Calculated properties

According to HSE06-D3(BJ)//r2SCAN+rVV10, the reaction H2O(g) → OH* + H* (dissociative adsorption) at two bonded surface atoms (bare Si and bare Si) on otherwise H-saturated Si(110) (1.25 nm² cell) (remark: not checked against measurements) has an adsorption energy before reaction (negative if bound) of -0.89 eV and a reaction energy (from the separated reactants to the product) of -2.73 eV.
According to HSE06-D3(BJ)//r2SCAN+rVV10 with a ωB97M-V cluster correction, the etch step (*O)2SiF2 + H2O(g) → (*O)SiF2(OH) + *OH (H2O breaking the Si-O back bond) on F/SiO2(0001) (α-quartz, F coverage 9.7 nm⁻²) (1.44 nm² cell) (remark: r2SCAN+rVV10 missed its lab check on barriers; a higher saddle may lie on the way) has an activation barrier (from the adsorbed state) of 1.25 eV, a transition-state energy (relative to the separated reactants) of 0.93 eV and a reverse barrier of 1.04 eV.
At the RPBE on rescaled rev-vdW-DF2 geometries level, substitutional Ge on one Al site 4.7 Å below the Al-terminated θ-CuAl2(001) surface (remark: the same calculation in rev-vdW-DF2 missed its lab check on pure metals; not fully relaxed; run without spin, though it may be magnetic) shows a substitution energy (Ge taken from solid Ge, Al returned to solid Al) of 0.50 eV.
According to r2SCAN + T-matrix and Boltzmann transport, Be on Ga's site in ZnInGaO4 (space group R3m) (ordered model, charge -1, no free-carrier scattering, 1e20 defects/cm³, averaged over directions) (remark: this method missed its lab check on dopants that give free carriers; the defect's scattering is probably a little low; the real, disordered material conducts heat much less well) has a lattice thermal conductivity at 300 K (with only the defect's force-constant change) of 21.2 W/(m K).
According to transition-state theory on r2SCAN+rVV10, the reaction Ca-O + H2O → Ca-OH + H-O of one molecule with one Ca-O bond in CaMgSi2O6 in the amorphous state (at one 2.36 Å bond picked as typical, with the attacked Ca bonded to 6 O, and the leaving O to 1 Si, 1 Mg and 1 Ca at angles of 104° and 129° to the bond) (remark: not checked against measurements; a learned potential made the glass; other bonds change too; the search is unsure in glasses with a metal; the attacked bond doesn't fully break; no tunnelling or back reaction) has a log10 of the rate constant in s⁻¹ (once the molecule is beside the bond, 400 °C) of -2.0, a log10 of the rate per bond in s⁻¹ (in equilibrium with the gas at 1 bar, 400 °C) of -3.0, a log10 of the rate constant in s⁻¹ (once the molecule is beside the bond, 900 °C) of 4.3 and a log10 of the rate per bond in s⁻¹ (in equilibrium with the gas at 1 bar, 900 °C) of 0.3.
According to harmonic transition-state theory on optB88-vdW//rev-vdW-DF2, the surface reaction cyclo[CH(SiH2)CHCHCHCH](ads) → cyclo[CH(SiH)CHCHCHCH](ads) + H(ads) on PtSi(011) (Si termination, b < a < c setting) (remark: the same calculation in rev-vdW-DF2 missed its lab check on barriers; the barrier may be too low, as DFT didn't follow the whole path) has a log10 of the forward rate constant in s⁻¹ (200 °C) of 5.3, a log10 of the forward rate constant in s⁻¹ (300 °C) of 6.7, a log10 of the forward rate constant in s⁻¹ (400 °C) of 7.6 and a log10 of the backward rate constant in s⁻¹ (300 °C, per site at unit coverages) of 5.0.
According to LAK on r2SCAN geometries, a Ga atom (bonded to 4 O; 3.91 Å from the defect) at an O vacancy holding one H (charge +1; as H on metal; the missing O was bonded to 1 In, 1 Ga and 2 Zn; nearest metals Ga at 1.7 Å, In at 2.2 Å, Zn at 2.9 Å, Zn at 3.0 Å and Zn at 3.0 Å) in amorphous In-Ga-Zn oxide (In:Ga:Zn = 3:1:2) (remark: such values missed their lab check; a learned potential made the glass; includes a lasting rearrangement of the glass) has a quadrupole coupling C_Q of ⁷¹Ga of 15.9 MHz.
At the PBE0-D3(BJ) on r2SCAN+rVV10 geometries level, the reaction Si-C + H2O → Si-OH + H-C of one molecule with one Si-C bond in amorphous Si-O-C network in which 9% of the atoms are C and none are H (model stoichiometry Si42C10O64) (at one 1.98 Å bond picked for a low product, with the attacked Si bonded to 3 O and 1 C, and the leaving C to 4 Si at angles of 108°, 108° and 120° to the bond) (remark: the same calculation in r2SCAN+rVV10 missed its lab check on reaction energies; the glass is a bond-switching model) shows a reaction energy (from the free gas and the empty glass, negative if favourable) of -2.01 eV.
At the r2SCAN-D4//PBE0-D3(BJ) level, the gas-phase reaction Hf(NHtBu)4 → Hf(NHtBu)3 + NHtBu (remark: not checked against measurements) shows a bond dissociation enthalpy at 298 K of 387.3 kJ/mol.
According to r2SCAN-D4//rev-vdW-DF2, the sublimation Ga2(dmae)2Cl4(s) → Ga2(dmae)2Cl4(g) (molecular crystal, space group P21/c, 2 formula units per primitive cell) (remark: the same calculation in rev-vdW-DF2 missed its lab check on differences between like compounds) has a static sublimation energy (no vibrations) of 138.0 kJ/mol, a sublimation enthalpy at 298 K of 132.8 kJ/mol and a D4 dispersion part of the static sublimation energy of 72.7 kJ/mol.
At the transition-state theory on r2SCAN+rVV10 level, the reaction PH3 → PH2* + H* (with the H going to the surface's N or O, opening one of the surface's Si-N bonds) on amorphous Si2N2O with 1.7 NH2, 3.4 OH and 3.4 NH per nm² (1.18 nm² cell, gas at 10 Pa) (remark: this method missed its lab check on sticking probabilities; its edge-sharing tetrahedra may be unusually reactive; one patch of a glass that a learned potential made; the product can fall back, so it assumes a further step that takes 1 s; the slab has a lower form) shows a log10 of the net rate per site in s⁻¹, ignoring competing reactions (150 °C) of -18.4, a log10 of the net rate per site in s⁻¹, ignoring competing reactions (250 °C) of -15.1, a log10 of the net rate per site in s⁻¹, ignoring competing reactions (350 °C) of -14.3 and a log10 of the net rate per site in s⁻¹, ignoring competing reactions (450 °C) of -13.9.
At the RPBE + Boltzmann transport with electron-phonon scattering level, LaSn (space group Cmcm, orthorhombic) (axes c < a < b) (remark: the same calculation in r2SCAN missed its lab check on Hall coefficients for a constant mean free path; so anisotropic that a polycrystal's value can lie far from the mean) shows an ordinary weak-field Hall coefficient at 295 K (negative if electron-like) (field along a) of 1.56 ×10⁻¹⁰ m³/C, an ordinary weak-field Hall coefficient at 295 K (negative if electron-like) (field along b) of 7.00 ×10⁻¹⁰ m³/C, an ordinary weak-field Hall coefficient at 295 K (negative if electron-like) (field along c) of 6.75 ×10⁻¹⁰ m³/C, an ordinary weak-field Hall coefficient at 295 K (negative if electron-like) (averaged over directions) of 5.10 ×10⁻¹⁰ m³/C and a phonon-limited Hall mobility at 295 K (from the means over directions) of 8.3 cm²/(V s).
At the r²SCAN level, C54 TiSi2(001) with one surface Ti vacancy per cell (157 Å² surface cell, with a the shortest axis and c the longest) (remark: not checked against measurements; the bare face reconstructs in this cell) shows a fraction of reflected electrons that keep their in-plane wavevector of 0.38 and a fraction of electrons reflected into another band of 0.46.
According to CCSD(T)//ωB97X-D3(BJ), gaseous GaMe (name: methylgallium) has a vertical ionization energy of 8.00 eV.
According to r2SCAN+rVV10, a polar o-phase (Pca21) HfO2 (100) film with 7 layers of metal ions and vacuum on both sides (polar axis c, bare) (remark: not checked against measurements) has an effective coordination number in cation layer 1 (counted from the surface, mean of both faces) of 4.9, an effective coordination number in cation layer 2 (counted from the surface, mean of both faces) of 6.2, an effective coordination number in cation layer 3 (counted from the surface, mean of both faces) of 6.6 and an effective coordination number in cation layer 4 (counted from the surface, mean of both faces) of 6.7.
According to rev-vdW-DF2, Sn in place of one Mo atom 4.6 Å below the Mo(100) surface (remark: this method missed its lab check on pure metals) has a substitution energy (Sn taken from solid α-Sn, Mo returned to solid Mo) of 1.05 eV.
According to RPBE//rev-vdW-DF2, the dissociation of Al(CH3CH(CH2)CH3)3Br* into Al(CH3CH(CH2)CH3)3* and Br* on Al/Sc-terminated Al3Sc(111) (remark: only an estimate, as no saddle converged) has an activation barrier from the adsorbed reactant of 0.04 eV.
At the HSE06 on r2SCAN+rVV10 geometries level, (Al, Ta):ZrO2, antipolar orthorhombic Pbca, Al/(all cations) = 12.5%, Ta/(all cations) = 12.5% (stress-free, one quasi-random Zr24Al4Ta4O64 cell) (remark: not checked against measurements) shows a highest filled level relative to the polar Pca21 phase's (aligned at the anions) of 0.01 eV and a lowest empty level relative to the polar Pca21 phase's (aligned at the anions) of -0.24 eV.
At the LDA level, Ca-doped antipolar orthorhombic Pbca ZrO2 with 6.25% Ca on the cation sites and 3.12% charge-compensating O vacancies on the O sites (stress-free, one quasi-random Zr30Ca2O62 cell) (remark: not checked against measurements) shows a shortest edge of the pseudocubic cell of 4.987 Å, a middle edge of the pseudocubic cell of 5.070 Å and a longest edge of the pseudocubic cell of 5.223 Å.
At the r2SCAN+rVV10 level, Hf0.5Zr0.5O2 (polar orthorhombic, No. 29) doped with Ta on 3.12% of cation sites and N on 1.56% of anion sites (stress-free, one quasi-random Zr16Hf15TaO63N cell) shows a mean Born effective charge of Ta of 6.12 e, a mean Born effective charge of Hf of 5.26 e, a mean Born effective charge of Zr of 5.34 e, a mean Born effective charge of O of -2.65 e and a mean Born effective charge of N of -3.27 e.
At the HSE06 on r2SCAN+rVV10 geometries level, wurtzite-type Al0.75Sc0.25N with gallium substituted on 8.33% of the cation sites ((0001) film at +3% biaxial strain, one quasi-random Al32Sc12Ga4N48 cell, lowest unconstrained path found for polarization reversal in 48 formula units) shows a calculated band gap (at the transition state) of 3.77 eV.
At the r2SCAN-D4//ωB97X-D3(BJ) level, the appearance of Cl⁺ from gaseous PClBr2 under electron impact (co-products: PBr2 + 2 e⁻) (remark: not checked against measurements) shows a thermochemical threshold energy at 0 K of 16.20 eV.
At the TASK on r2SCAN+rVV10 geometries level, a tetragonal KNbO3(001) film (space group P4mm) between two short-circuited SrO-terminated SrMoO3(001) electrodes (17 cation planes thick, ending in NbO2, cubic perovskite SrMoO3 strained to fit the film, abrupt single-domain model) (remark: not checked against measurements; sensitive to the k-mesh; carriers spilled into the film in r2SCAN+rVV10, so barriers and fields reflect a pinned band edge, not the interface; rough, as the potential in the film isn't linear) shows an out-of-plane electric field in the film (negative if it opposes the polarization) of 0.0 MV/cm.
According to r²SCAN, Si in fcc Rh (at the Σ5 (001) twist GB) (1.38 solute atoms per nm²) (remark: this method missed its lab check) has a segregation energy from its most stable site in bulk Rh (negative if bound) (most stable site) of -0.56 eV.
According to GGA-PBEsol, (0001) cleavage through a layer of substitutional Sn on Co sites in Co (cobalt metal) (space group P6_3/mmc, hexagonal) (4.78 Sn per nm² or 1 per 4 primitive cells of the plane, neutral cell, cut between atomic planes 1.98 Å apart) (remark: not checked against measurements) has a relaxed work of separation (both faces together) of 3.39 J/m².
According to RPBE-D3//r2SCAN+rVV10, TiCl4 adsorbed on bare AlN(10-10) (coverage 1.08 per nm², intact) (remark: not checked against measurements; partly dissociated, with a bond stretched by over 18%) has an adsorption energy (negative if bound) of -4.48 eV.
According to ωB97M-V/SMD//B3LYP-D4, the oxidation of Ge(SiH3)2F-H (a cluster analogue of SiGe) at its Ge-H bond by ethaneperoxoic acid in aqueous media (3 further explicit waters, etchant at 1 mol/L, multistep oxidation) (remark: this method missed its lab check; the change with temperature is unreliable; B3LYP-D4 and ωB97M-V disagree, so the saddle may be misplaced; probably too high, as this functional overestimates saddles with a long O-O bond; ωB97M-V's barriers for Ge and SiGe are far above those from measured etch rates) has a Gibbs energy barrier at 80 °C (largest rise from the reactants or any minimum reached first) of 135.0 kJ/mol and a log10 of the Eyring rate per bond in s⁻¹ (80 °C, 1 mol/L of etchant) of -7.1.
At the scalar-relativistic PBE0 level, a two-atom system of uncharged V and Bi in free space (lowest electronic state found, relative to the separate atoms) (remark: not checked against measurements) shows an interaction energy (0.7 Å apart) of 789.6 eV, an interaction energy (0.8 Å apart) of 475.9 eV and an interaction energy (0.9 Å apart) of 301.5 eV.
According to harmonic transition-state theory on r2SCAN+rVV10//rev-vdW-DF2, the reaction NH2* + O* → NH* + OH* on the Co/Si-terminated CoSi(100) surface (remark: the same calculation in rev-vdW-DF2 missed its lab check on barriers; the energy of spin polarization is rev-vdW-DF2's; the slab's lower magnetic state isn't used) has a log10 of the forward rate constant in s⁻¹ (200 °C, per site at unit coverages) of 2.5, a log10 of the forward rate constant in s⁻¹ (300 °C, per site at unit coverages) of 4.4, a log10 of the forward rate constant in s⁻¹ (400 °C, per site at unit coverages) of 5.7 and a log10 of the backward rate constant in s⁻¹ (300 °C, per site at unit coverages) of 7.6.
At the RPBE//rev-vdW-DF2 level, the CO/Ru(10-15) adsorption system (remark: the same calculation in rev-vdW-DF2 missed its lab check on binding energies) shows a harmonic free energy of adsorption at 10 Pa (200 °C) of -0.21 eV, a harmonic free energy of adsorption at 10 Pa (300 °C) of 0.04 eV and a harmonic free energy of adsorption at 10 Pa (400 °C) of 0.29 eV.
According to ωB97M-V//ωB97X-D3(BJ), the gas-phase reaction BH2Br⁻ → BH2 + Br⁻ (remark: not checked against measurements) has a dissociation energy at 0 K of 1.52 eV.
According to PBE0-D3(BJ)//ωB97X-D3(BJ), the gas-phase dissociative ionization e⁻ + ZnH(iPr) → ZnH + iPr⁺ + 2 e⁻ (remark: not checked against measurements) has a thermochemical threshold energy at 0 K of 9.86 eV.